Within LC-ωPBE-D3(BJ)/SMD//B3LYP-D4 with no outer waters, the aqueous equilibrium [AsO2(OH)2]⁻ + C2H5NO2 + H2O ⇌ [As(C2H4NO2)(OH)5]⁻ (ligand, in any protonation state: glycinate) (remark: not checked against measurements, and ωB97M-V/SMD's mean absolute error on binding constants is 8.1 log units) is found to have a log K value for the reaction at 25 °C of -9.3. the gas-phase dissociation BCl(OtBu)⁺ → BCl + OtBu⁺ (rearranged) was studied in ωB97M-V//ωB97X-D3(BJ) (remark: not checked against measurements), where its energy change on dissociation at 0 K equals 4.00 eV. Within optB88-vdW//rev-vdW-DF2, H-H bond scission in adsorbed H2 to give 2 H* on Mo(110) precovered by 8.0 H nm⁻² (cell cross-section 1.12 nm^2) (remark: the same calculation in rev-vdW-DF2 missed its lab check on clean surfaces' barriers) is found to have an ETS − E(separately adsorbed products) of 1.04 eV, an apparent activation energy relative to the gas-phase reactant of -0.16 eV and a ΔETS relative to the clean surface (gas-phase reference for both) of 0.11 eV. The reaction O-H* + ZrCp(NMe2)3 → O-Zr(C5H5)(NMe2)2* + HNMe2 (first ligand exchange) on amorphous HfO2 with 6.7 OH per nm² (1.19 nm² cell) was studied in RPBE//r2SCAN+rVV10 (remark: r2SCAN+rVV10 missed its lab check on barriers; a barrierless path may exist; one patch of a glass that a learned potential made; other bonds change too), where its reverse activation energy from the adsorbed products equals 0.78 eV and its max(Ej − Ei) over all states i and later states j of the reaction path, including the desorbed state equals 0.93 eV. the reaction AlI* → Al* + I* on Al/Ni-terminated NiAl(110) precovered with 3.2 I per nm² (cell cross-section 0.94 nm^2) was studied in optB88-vdW//rev-vdW-DF2 (remark: this method puts whole depositions too far uphill), where its ΔE_rxn (species adsorbed separately) equals 0.61 eV. The reaction N-H* + Ru(PhEt)(Et-chd) → N-Ru(Et-chd)(PhEt·H)* (Ru(PhEt)(Et-chd) = (1-ethyl-1,4-cyclohexadiene)(ethylbenzene)ruthenium) on amorphous Si3N4 with 4.3 NH2 and 4.3 NH per nm² (1.16 nm² cell) was studied in HSE06-D3(BJ)//r2SCAN+rVV10 (remark: r2SCAN+rVV10 missed its lab check on barriers; a lower path may exist; crowded by its periodic images; its edge-sharing tetrahedra may be unusually reactive; one patch of a glass that a learned potential made; the reference surface relaxed to a lower form; the slab has a lower form), where its ΔE‡ relative to the separated reactants equals 0.97 eV. Within ωB97M(2)//PBE0-D3(BJ), the gas-phase reaction Ge(tBu)Cl3 → GeHCl3 + Me2C=CH2 (remark: not checked against measurements) is found to have a reaction enthalpy ΔHr at T = 298 K of 133.8 kJ/mol. wurtzite AlN containing 41.7 at.% scandium relative to total cations ((0001) film, biaxial strain ε = -2%, one quasi-random cation arrangement in an Al28Sc20N48 cell) was studied in DFT (LDA) (remark: not checked against measurements), where its static relative permittivity εr normal to c at constant strain equals 10.01 and its static dielectric constant along c at fixed strain equals 13.27. a free-standing (100) film of 6 cation layers cut from rock salt (Fm-3m) ZnO (bare) was studied in HSE06 on r2SCAN+rVV10 geometries (remark: not checked against measurements), where its specific surface energy (mean of both faces) equals 0.65 J/m², its energy above the bulk wurtzite phase (P63mc) equals 388.4 meV per cation, its energy of the crystal that it was cut from relative to the bulk wurtzite (P63mc) phase equals 265.5 meV per cation and its absolute difference in E_vac between the top and bottom surfaces equals 0.01 eV. Within DFT (r2SCAN), Al in Fm-3m, cubic (hydrostatic tensile loading) is found to have a volumetric strain at 0.8% mean normal strain of 2.4 %, a volumetric strain at 2% mean normal strain of 6.1 %, a volumetric strain at 4% mean normal strain of 12.5 %, a volumetric strain at 6% mean normal strain of 19.1 %, a volumetric strain at 8% mean normal strain of 26.0 % and a volumetric strain at 10% mean normal strain of 33.1 %. Within r2SCAN-D4//ωB97X-D3(BJ), the gas-phase dissociation PHEt → PEt + H (remark: not checked against measurements) is found to have a ΔE_diss(0 K) of 3.17 eV. the dissociation of gas-phase SnI⁺ into Sn⁺ and I was studied in ωB97M-V//ωB97X-D3(BJ) (remark: not checked against measurements), where its energy change on dissociation at 0 K equals 2.67 eV. Within detailed balance with unit sticking on r2SCAN+rVV10//rev-vdW-DF2, CH3CH(CH3)CH3 adsorbed on Al/Sc-terminated Al3Sc(111) (remark: the same calculation in rev-vdW-DF2 missed its lab check on binding energies) is found to have a log10 k_des(200 °C) in s⁻¹ of 11.1, a log10 k_des(300 °C) in s⁻¹ of 11.7 and a log10 k_des(400 °C) in s⁻¹ of 12.1. The reaction Hf(NMe2)4 → C8H23HfN4* + H* (by C-H scission; Hf(NMe2)4 = tetrakis(dimethylamido)hafnium) at a full inhibitor layer of C6H6 (bound by C6H6 → C6H5* + ½ H2; 2.7 per nm²) on bare tungsten(110) (simulation cell cross-section 1.48 nm²) was studied in r2SCAN+rVV10 (remark: not checked against measurements; a product has no bond to the surface, and might desorb), where its E(adsorbed products) − E(separated reactants) equals 0.13 eV. The reaction O-H* + MoOCl4 → O-MoOCl3* + HCl at a full inhibitor layer of bis(dimethylamino)dimethylsilane (bound by SiMe2(NMe2)2 + H* → SiC4H12N* + C2H7N; 2.1 per nm²) on amorphous SiO2 with 4.1 OH per nm² (1.45 nm² cell, gas at 10 Pa) was studied in transition-state theory on HSE06-D3(BJ)//r2SCAN+rVV10 (remark: not checked against measurements; its electronic state is in doubt; one patch of a glass that a learned potential made; the adsorbed precursor is ionized, so this holds only at about one per cell; the slab has a lower form; with estimated vibrations), where its Arrhenius parameter Ea for the rate constant from the adsorbed state at 400 °C equals 1.35 eV and its log10[k(400 °C)/s⁻¹] for the adsorbed precursor state reacting equals 1.7. the gas-phase dissociative ionization e⁻ + Bi(OMe)2 → Bi(OMe)⁺ + OCH3 + 2 e⁻ was studied in PBE0-D3(BJ)//ωB97X-D3(BJ) (remark: not checked against measurements), where its thermochemical threshold Eth(0 K) equals 9.70 eV.